Computed values

cubic SnPb₃Se₄ (tin lead selenide) (space group Pm-3m) was studied in DFT-PBE (remark: doubtful: the cell and its end members may not have kept one structure), where its ΔE_mix vs. Fm-3m SnSe and Fm-3m PbSe equals 3.754 meV/atom.